Simulation summary

Q: What does WC give for CuGaTi2O6 [R3, No. 146]?
A: The theoretical VBM–CBM gap is 1.00 eV.

Task: estimate the DFT-HSE06 result for NbTaInC [P-3m1].
Answer: c33 308.1 GPa, c44 124.8 GPa, Voigt-Reuss-Hill Poisson ratio ν_VRH 0.238, polycrystalline P-wave velocity 5.612 km s⁻¹, transverse acoustic velocity vT in polycrystalline form 3.289 km s⁻¹ and ΘD (elastic) 435.0 K

Q: What does DFT-r2SCAN give for SrCaSe4 [Cmmm, No. 65] (remark: doubtful: it includes the strain energy of another functional's geometry)?
A: The energy per atom referenced to the C2/m atomic arrangement is -3.524 meV/atom.

Task: estimate the DFT (LDA) result for C14H12Cl6Si2 [P-1, No. 2] (P = 1 GPa).
Answer: theoretical smallest direct gap 4.061 eV